First-principles data

the gas-phase dissociative electron attachment e⁻ + RuMeCl2 → RuMeCl + Cl⁻; CCSD(T)//ωB97X-D3(BJ) (remark: not checked against measurements; a ground state's spin is unsure); minimum energy thermochemically required for the reaction at 0 K: 0.10 eV
the gas-phase dissociative electron attachment e⁻ + CrO2 → CrO⁻ + O; CCSD(T)//ωB97X-D3(BJ) (remark: not checked against measurements; some of this molecule's thresholds have a large triples correction; a ground state's spin is unsure); minimum energy thermochemically required for the reaction at 0 K: 4.43 eV